First-principles data

crystal; case; functional; remark; total energy minus the energies of bulk rutile (P42/mnm) and isolated HF at 0 K [meV per cation]; bulk energy difference ΔE (parent crystal minus P42/mnm rutile) [meV per cation]
a free-standing (100) film of 8 cation layers cut from anatase (I41/amd) TiO2; 2×1 cell, with 4 HF taken up on each face per 72 Å² cell; r2SCAN+rVV10; "not checked against measurements; these methods wrongly put other TiO2 phases below rutile"; -109.7; -4.3